{"formula": "CeNa₆O₅", "sg": "Cmcm", "xc": "the RPA on the volume (on PBEsol's orbitals)", "volume by the RPA [Å³ per atom]": 14.47}
{"formula": "(100) SnGa₂CaN₄ surface", "sg": "I4̄2m", "xc": "r2SCAN", "surface energy [J/m²]": 1.39}